Calculated properties

Crystal, Space group, Functional, Result
cubic Cu3Mg4O12Zr, "Im-3, #204", r²SCAN, E_f -1.7 eV atom⁻¹
monoclinic Au3Bi2NaRb2, "P2_1/m, #11", r2SCAN+rVV10, shear modulus of elasticity 9.2 GPa; Young's modulus E 24.2 GPa